PBEsol predicts that tetragonal PdAuAl4 in P4/mmm (remark: without LO-TO splitting) has a highest phonon wavenumber at q = 0 (without LO–TO splitting) of 304 cm⁻¹.
PBEsol predicts that monoclinic Ga2Ti2O7 in P21/c has a ΔEf of -2.49 eV atom⁻¹.
r2SCAN predicts that a hexagonal Ta4GaGeC2(11-20) slab in P-6m2 (4.7 Å film) (remark: doubtful) has a density of states N(E) averaged over approximately EF ± 0.2 eV of 0.332 states/eV per atom.
PET-OMAD-S (machine-learned potential) gives orthorhombic V3W2Mo3 in Immm a lowest ω_opt(Γ) (< 0 if imaginary) of 101.8 cm⁻¹.
r2SCAN gives the point defect As_Bi in rhombohedral BaBi2Al2O7 in R32 (1 in 8) a substitutional energy of -0.75 eV.
MACE-MPA-0 (machine-learned potential) predicts that μ-Ta6Co7 has a V/N of 13.8 Å³ per atom.
HSE12s predicts that tetragonal Co5CuGa4 in P4/mmm (remark: doubtful: the run may have ended in a false, metastable or unconverged electronic or spin state) has a density of states N(E) averaged over approximately EF ± 0.2 eV of 0.321 states/eV per atom, a spin polarization near the Fermi level of -47.79 % and a largest local spin magnetic moment μ_spin of 1.907 μ_B.
LDA gives the point defect In_Mg in cubic MgTi3C in Pm-3m (1 in 8) a density of states N(E) averaged over approximately EF ± 0.4 eV of 0.655 states/eV per atom.
SevenNet-0+D3(BJ) (machine-learned potential) predicts that tetragonal CaAgF4 in I41/a has a V/N of 14.2 Å³ per atom.
r²SCAN+SOC gives a neutral N interstitial in ZrTiN in C2/m (36-atom cell) a density of states N(E) averaged over approximately EF ± 0.4 eV of 0.563 states/eV per atom.
HSE06 predicts that a rhombohedral CuAlF6(11-20) slab in R-3 (9.7 Å film) has a largest local spin magnetic moment μ_spin of 1.293 μ_B.
r2SCAN predicts that PtIn in Pm-3m has a V/N of 17.7 Å³ per atom.
BEEF-vdW gives the point defect Pb_Ti (site 2 of 4) in tetragonal Ti4Cr3N7 in I4mm (12.5% Pb) (remark: not the ground state) a density of states N(E) averaged over approximately EF ± 0.4 eV of 0.506 states/eV per atom, a spin polarization near the Fermi level of 33.16 %, a total spin moment ms of the cell of 15.24 μ_B and a largest local spin magnetic moment μ_spin of 2.522 μ_B.
PBEsol gives the (110) surface of InAlBP3 in Pmn21 (10.5 Å film) an ionization potential of 4.92 eV.
mBEEF predicts that an orthorhombic CaLa2Zn(001) slab in Immm (12.3 Å film) has a theoretical band-gap energy of 0.00 eV.
PBEsol predicts that the (100) surface of CaIrP in I41md (8.3 Å film) has a density of states N(E) averaged over approximately EF ± 0.2 eV of 0.443 states/eV per atom.
r2SCAN gives a monoclinic CoNiInSb(100) slab in P21 (4.9 Å film) a surface energy γ of 0.51 J/m^2.
GLLB-SC predicts that tetragonal Tl2ZnF4 in I4/mmm has a theoretical band-gap energy of 6.51 eV.
PBEsol+U predicts that the point defect Li_Si in thortveitite (scandium disilicate) (1 in 6) has a theoretical largest eigenvalue gap in the neighborhood of the Fermi level of 3.552 eV and a theoretical E_LUMO − E_HOMO of 0.188 eV.
PBEsol gives the neutral point defect Vac_Te (site 7 of 9) in a sheet of Hf4ZrSTe9 (30-atom cell) (remark: doubtful) a workfunction of 4.68 eV.
r2SCAN gives the neutral point defect Vac_In in tetragonal InGa2Al2N5 in I4mm (50-atom cell) a mean outward NN displacement Δr around the defect of 0.065 angstrom and a displacement d_max of the most displaced host atom of 0.106 angstrom.
r2SCAN predicts that the neutral point defect Zn_i in monoclinic CdZnSe2 in C2 (36-atom cell, from the pure elements) has an energy of formation of 2.41 eV.
PBEsol gives Pd8GaGe2 in Immm a ΔEf of -0.50 eV atom⁻¹.
PBEsol gives a hexagonal YbAuIn(10-10) slab in P-62m (13.5 Å film) (remark: doubtful) a density of states N(E) averaged over approximately EF ± 0.2 eV of 1.725 states/eV per atom.